Computed values

With r2SCAN, we obtain for a V(Cd)^0 center (site 2 of 4) in MgCd4ZnS6 in Pm (24-atom cell) a net spin magnetic moment per cell of 2 Bohr magnetons and a maximum local spin moment of 0.377 Bohr magnetons.
With PBEsol, we obtain for a Re(In) center in orthorhombic lanthanum indate (1 in 8) a net spin magnetic moment per cell of 2 Bohr magnetons.
Calculations on a Ta(Sn) center (3-fold site) in tritin tetroxide (Sn3O4) in P21/c (1 in 12) with LDA yield a net spin magnetic moment per cell of 0.999 Bohr magnetons.
Calculations on an Ag(Zn) center in CeZn2Al2 in I4/mmm (1 in 10) with r2SCAN (remark: doubtful) yield a net spin magnetic moment per cell of 3.467 Bohr magnetons.
Calculations on a neutral Ge vacancy in SnGe4SiN8 in I-4 (28-atom cell) with r2SCAN yield a net spin magnetic moment per cell of 4 Bohr magnetons and a maximum local spin moment of 0.644 Bohr magnetons.
Calculations on a Mn(Ni) center in γ-nickel orthosilicate (1 in 8) with r2SCAN+rVV10 yield a net spin magnetic moment per cell of 19 Bohr magnetons and a maximum local spin moment of 4.316 Bohr magnetons.
With vdW-DF-C09, we obtain for Ca substituting for La in La3YO6 in R-3 (1 in 12) a net spin magnetic moment per cell of 0.951 Bohr magnetons and a maximum local spin moment of 0.093 Bohr magnetons.
Calculations on an As(O) center (5-fold site) in Sr2ZrO4 in Pbam (1 in 16) with BLYP yield a net spin magnetic moment per cell of 1.001 Bohr magnetons and a maximum local spin moment of 0.355 Bohr magnetons.
Calculations on an In(Sn) center in Na2CdSnBr6 in R3 (1 in 4) with vdW-DF-cx yield a net spin magnetic moment per cell of 1 Bohr magnetons and a maximum local spin moment of 0.368 Bohr magnetons.
With r2SCAN, we obtain for an As(In)^0 center in InGa2As3 in Pmm2 (24-atom cell) (remark: doubtful) a net spin magnetic moment per cell of 0.104 Bohr magnetons and a maximum local spin moment of 0.016 Bohr magnetons.
With r2SCAN, we obtain for a Ge(P) center in a sheet of CaPS3 (1 in 6) a net spin magnetic moment per cell of 1 Bohr magnetons.
With PBEsol, we obtain for a Co(Mg) center in spinel magnesium orthosilicate (1 in 16) a net spin magnetic moment per cell of 3 Bohr magnetons and a maximum local spin moment of 2.499 Bohr magnetons.